First-principles data

Compound	System	Functional	Remark	Initial-state Bader charge of C (no core hole) [e]	q_Bader(C) with the core hole (hole charge included) [e]	ΔN_Bader of the adsorbate (core-hole state minus ground state, overestimates charge transfer)
beta-Si3N4 (10-10) (clean surface)	C atom (in C2H5; bonded to 2 H and C, and to Si of the surface) of reacted ZnEt2 (split into C2H5Zn (on N) and C2H5 (on Si)), surface coverage 0.76 nm⁻²	r²SCAN on r²SCAN+rVV10 geometries	other products may be lower	-0.72	-1.41	0.23